{"formula": "hydroxylated (-111)-oriented monoclinic HfO2 surface with 2.3 × 10¹⁴ terminal and 2.3 × 10¹⁴ bridging OH per cm²", "case": "band of the bend of OH bonded to two Hf (the 2nd highest in wavenumber of 4 such; one mode per cell) at the reacting site after the step O-H* + WF6 → O-WF5* + HF, 1.3 nm² surface cell", "xc": "r²SCAN+rVV10", "remark": "not checked against measurements; the product may have lower forms", "infrared intensity (per cell, field normal to the surface) [km/mol]": 2.1}